DFT results

Q: What does r²SCAN give for S on Si's site near the interface of pseudomorphic Si0.75Ge0.25 on Si(001) (2.1 Å into the Si from interface 1, at a site bonded to 4 Si) (remark: one site in one model; shallow levels aren't counted)?
A: The stable charge state q at E_F = E_V (Si0.75Ge0.25) is 1 e and the favored charge state under n-type-limit conditions, E_F = E_C of Si0.75Ge0.25 is 0.00 e.